Within HSE06, as a correction to r2SCAN+rVV10, ilmenite-type ZnTiO3(0001) is found to have a HSE06 ionisation potential (IP) of 7.40 eV and an electron affinity χ of the lowest-energy surface calculated with HSE06 of 2.65 eV.